crystal	symmetry	system	theory	remark	result
high tridymite (SiO₂)	-	pressure: 6 GPa	DFT (PBE)	doubtful	reciprocal of the direction-averaged inverse hole effective mass 1.458 m0
tetragonal NiCoRu	I4mm, No. 107	-	PET-OMat-S (machine-learned potential)	-	elastic stiffness c44 160.9 GPa; Poisson's ratio (Voigt–Reuss–Hill average) 0.252; aggregate compressional wave velocity VP 5.719 km s⁻¹; shear sound speed (polycrystalline) 3.294 km s⁻¹; ΘD (elastic) 478.7 K
RhPt	R-3m	-4.5% biaxial strain in the (10-10) plane	SevenNet-l3i5 (machine-learned potential)	-	atomic volume 15 A^3/atom
monoclinic TiZr₂Pb₃O₉	Pm, No. 6	+1.6% (010) biaxial strain	DFT (PBE)	-	atomic volume 15 A^3/atom